Calculated properties

Q: What does r²SCAN give for HgSnSe in C2/m, no. 12?
A: The net magnetic moment μ is 0.0 μB/atom.

Q: What does r²SCAN give for Bi₂CdO₄ in P1̄, no. 2?
A: The net magnetic moment μ is 0.0 μB/atom.

Q: What does r²SCAN give for CrNb₈Mo₃O₃₂ in P1, no. 1?
A: The net magnetic moment μ is 0.0 μB/atom.

Q: What does r2SCAN+rVV10 give for Ag₂HgGeSe₃S in Cm, no. 8?
A: The net magnetic moment μ is 0.0 μB/atom.

Q: What does HSE06 give for AgZn2O(BO3) in P21/c?
A: The net magnetic moment μ is 0.0 μB/atom.

Task: estimate the r²SCAN result for KBaGdMo3O12 in C2 (remark: the magnetic order is undecided).
Answer: net magnetic moment μ 0.0 μB/atom

Task: estimate the r²SCAN result for TbMoO₄Cl in C2/m, no. 12 (remark: 4f moments left out).
Answer: net magnetic moment μ 0.0 μB/atom

Task: estimate the r2SCAN+rVV10 result for InSe₂ in C2/m, no. 12.
Answer: net magnetic moment μ 0.0 μB/atom

Q: What does r²SCAN give for Mg₂TeO₅ in C2/c, no. 15?
A: The net magnetic moment μ is 0.0 μB/atom.

Q: What does HSE06+D3 give for Na₂InAlTe₄ in I4̄, no. 82?
A: The net magnetic moment μ is 0.0 μB/atom.

Task: estimate the r²SCAN result for BCAO (BaCo₂(AsO₄)₂) in R3̄, no. 148 (remark: the magnetic order is undecided).
Answer: net magnetic moment μ 0.5 μB/atom

Q: What does r²SCAN give for PaCu₂Ga₂ in P4/nmm, no. 129?
A: The net magnetic moment μ is 0.0 μB/atom.

Task: estimate the r2SCAN+rVV10 result for CsYbS2 in P63/mmc.
Answer: net magnetic moment μ 0.0 μB/atom

Q: What does r2SCAN+rVV10 give for Pb₂WO₅ in C2/m, no. 12?
A: The net magnetic moment μ is 0.0 μB/atom.

Q: What does r²SCAN give for Ga₁₆Sn₇OsO₃₂ in Cm, no. 8?
A: The net magnetic moment μ is 0.0 μB/atom.

Q: What does r²SCAN give for CaNi in R3̄m, no. 166 (remark: the magnetic order is undecided)?
A: The net magnetic moment μ is 0.1 μB/atom.

Q: What does r²SCAN give for NaCaVO₄ in Cmcm, no. 63?
A: The net magnetic moment μ is 0.0 μB/atom.

Q: What does r2SCAN+rVV10 give for Bi₇WSb₂₄S₄₈ in Cm, no. 8 (remark: the magnetic order is undecided)?
A: The net magnetic moment μ is 0.0 μB/atom.

Q: What does r²SCAN give for Ca₄AuCd₃ in P4/mmm, no. 123?
A: The net magnetic moment μ is 0.0 μB/atom.

Q: What does r²SCAN give for Y₄ScN₄ in I4/m, no. 87?
A: The net magnetic moment μ is 0.0 μB/atom.

Task: estimate the r²SCAN result for Sr₇Os₄O₁₉ in C2/m, no. 12.
Answer: net magnetic moment μ 0.0 μB/atom

Q: What does r²SCAN give for ThCr₂B₆ in Immm, no. 71?
A: The net magnetic moment μ is 0.0 μB/atom.

Q: What does HSE06 give for lanthanum borogermanate (LaGeBO₅) in P3₁, no. 144?
A: The net magnetic moment μ is 0.0 μB/atom.

Q: What does r2SCAN+rVV10 give for Ge5As2Te8 in P-3m1?
A: The net magnetic moment μ is 0.0 μB/atom.

Task: estimate the r²SCAN result for MnPt₅Sn in P4/mmm, no. 123.
Answer: net magnetic moment μ 0.6 μB/atom

Q: What does r²SCAN give for Ni₃Sb in Pmmn, no. 59?
A: The net magnetic moment μ is 0.0 μB/atom.

Task: estimate the r²SCAN result for ZnInAsSe in Pmn2₁, no. 31.
Answer: net magnetic moment μ 0.0 μB/atom

Task: estimate the r²SCAN result for MgZn₄S₅ in Cmc2₁, no. 36.
Answer: net magnetic moment μ 0.0 μB/atom

Task: estimate the r2SCAN+rVV10 result for Bi₄Sb₃Te in P3̄m1, no. 164.
Answer: net magnetic moment μ 0.0 μB/atom

Q: What does r²SCAN give for Sr₈ZrTi₇O₂₄ in I4mm, no. 107?
A: The net magnetic moment μ is 0.0 μB/atom.

Task: estimate the r²SCAN result for Ca2Bi2O5 in P-1.
Answer: net magnetic moment μ 0.0 μB/atom

Task: estimate the r2SCAN+rVV10 result for Y₂OBr₂ in C2/m, no. 12 (remark: the magnetic order is undecided).
Answer: net magnetic moment μ 0.2 μB/atom